{"formula": "bare RuAl(110)", "case": "C atom (in C8H24N4Ta; bonded to 3 H and N; one of 8 alike) of reacted Ta(NMe2)5 (split into C8H24N4Ta (on Al and Ru), C2H5N (on Al and Ru) and H (on Ru)), coverage 1.00 per nm²", "xc": "r2SCAN on r2SCAN+rVV10 geometries", "remark": "other products may be lower", "net Bader charge of the carbon atom in the ground state [e]": 0.28, "Bader charge on C in the core-hole state, including the charge of the hole [e]": -0.79, "Bader electrons gained by the adsorbate upon core-hole creation (overestimates the charge transfer)": 0.62, "peak-to-peak variation of the initial-state carbon 1s shift among like atoms [eV]": 0.60}
{"formula": "a-SiCN:H (21 at.% H, Si₄₆N₃₂C₂₆H₂₈)", "case": "one H2O molecule, lowest-energy interstitial site of one cell, centre 2.14 Å from the nearest pristine host atom, shortest contact with the host H···N 2.00 Å, static configuration", "xc": "r2SCAN+rVV10", "remark": "the glass is a bond-switching model; for the intact gas, which may also react with the glass", "highest harmonic frequency of the guest (host atoms fixed) [cm^-1]": 3800, "ω_harm of the guest (2nd highest mode, fixed host) [cm^-1]": 3460, "3rd highest harmonic eigenfrequency of the guest with the glass immobilised [cm^-1]": 1630, "4th highest harmonic frequency of the guest (host atoms fixed) [cm^-1]": 630, "5th highest harmonic frequency of the guest (host atoms fixed) [cm^-1]": 440, "6th highest harmonic frequency of the guest (host atoms fixed) [cm^-1]": 260}